formula; space group; method; net magnetization [μB per atom]
LiSbTeO6; R3, No. 146; vdW-DF-cx; 0.00
TlNi2S3; P-3m1, No. 164; r²SCAN; 0.00
PbInBr3; R3c, No. 161; r²SCAN; 0.00
KIrCdH6; F-43m, No. 216; r²SCAN; 0.00